crystal & symmetry & case & functional & result \\
\hline
LiLa$_{5}$Si$_{4}$ & Amm2, orthorhombic & - & DFT-PBEsol & E$_{f}$ -0.54 eV atom⁻¹ \\
MoO$_{2}$Br$_{2}$ & - & 2D form & HSEsol & calculated largest energy gap near the Fermi level 2.339 eV; calculated highest occupied to lowest unoccupied eigenvalue gap 2.339 eV \\
Al$_{2}$InGaTe$_{4}$ & I222, orthorhombic & - & DFT-PBEsol & frequency of the highest optical mode at Γ in the computed cell 303.3 cm⁻¹ \\
HfTi$_{2}$NiSi$_{4}$ & Pm, monoclinic & substitutional Mn impurity at the Ti site (Mn$_{Ti}$) (8-fold site), 25% Mn doping & vdW-DF-cx & DOS near E$_{F}$ (about ±0.4 eV) 0.573 states/eV per atom; spin polarization P close to the Fermi level 2.27 %; total magnetization of the cell 1.51 μB; largest atomic spin magnetic moment 1.848 μB \\